Simulation summary

| formula | symmetry | case | functional | result |
|---|---|---|---|---|
| HfZrNbN3 | P3m1 | +1.5% biaxial strain in the (0001) plane, other dimensions held | PBE | mean distance to the closest neighbouring atom 2.261 Å; smallest first-neighbour distance of nitrogen 2.249 Å; distance from N to its farthest first-shell neighbor 2.347 Å |
| Be3MnAu3Hg | R3 | +3% biaxial strain in the (0001) plane, other dimensions held | PBEsol | mean distance to the closest neighbouring atom 2.468 Å; smallest first-neighbour distance of beryllium 2.388 Å; distance from Be to its farthest first-shell neighbor 2.884 Å |
| MnCuF4 | Cmmm | on the lattice of MnFeF4 | PBEsol | mean distance to the closest neighbouring atom 2.008 Å; average distance from the Cu site to its 6 nearest neighbors 2.123 Å |
| AlIn<sub>2</sub>N<sub>3</sub> | No. 119 | constrained to the Ga<sub>2</sub>AlN<sub>3</sub> lattice | PBE | mean distance to the closest neighbouring atom 1.916 Å; average distance from the In site to its 4 nearest neighbors 2.027 Å |
| GeSc2Se2Te2 | Imm2 | -3.6% uniaxial strain along [001], other dimensions held | PBE | mean distance to the closest neighbouring atom 2.684 Å; smallest first-neighbour distance of selenium 2.571 Å; distance from Se to its farthest first-shell neighbor 2.896 Å |
| CsGaO<sub>6</sub>Re<sub>2</sub> | No. 123 | +2.25% [100]/[001] shear strain | PBEsol | mean distance to the closest neighbouring atom 1.985 Å; smallest first-neighbour distance of oxygen 1.869 Å; distance from O to its farthest first-shell neighbor 2.104 Å |
| Ba<sub>2</sub>InO<sub>6</sub>P | No. 123 | constrained to the Ba<sub>2</sub>InVO<sub>6</sub> lattice | PBEsol | mean distance to the closest neighbouring atom 2.049 Å; average distance from the P site to its 2 nearest neighbors 1.575 Å |
| Ge<sub>3</sub>Si<sub>2</sub>Sn | No. 156 | under uniaxial strain of +1% in the [0001] direction, other dimensions fixed | LDA | mean distance to the closest neighbouring atom 2.423 Å; smallest first-neighbour distance of germanium 2.378 Å; distance from Ge to its farthest first-shell neighbor 2.633 Å |
| ordered Ge<sub>1.5</sub>Si<sub>1.5</sub>N<sub>4</sub> | No. 44 | under uniaxial strain of -4.5% in the [100] direction, other dimensions fixed | PBE | mean distance to the closest neighbouring atom 1.840 Å; smallest first-neighbour distance of germanium 1.828 Å; distance from Ge to its farthest first-shell neighbor 2.006 Å |
| PdS<sub>2</sub> | No. 61 | (010)-plane biaxial strain: +1.6%, cell clamped out of plane | PBE+D3(BJ) | mean distance to the closest neighbouring atom 2.169 Å; smallest first-neighbour distance of palladium 2.337 Å; distance from Pd to its farthest first-shell neighbor 2.363 Å |
| ordered Ti<sub>0.5</sub>Zr<sub>0.5</sub>WSi<sub>2</sub> | No. 25 | constrained to the TiW<sub>2</sub>TaSi<sub>4</sub> lattice | PBE | mean distance to the closest neighbouring atom 2.556 Å; average distance from the Zr site to its 12 nearest neighbors 2.857 Å |
| GeSi4 | R3m | +3% uniaxial strain along [11-20], other dimensions held | PBEsol | mean distance to the closest neighbouring atom 2.370 Å; smallest first-neighbour distance of silicon 2.358 Å; distance from Si to its farthest first-shell neighbor 2.416 Å |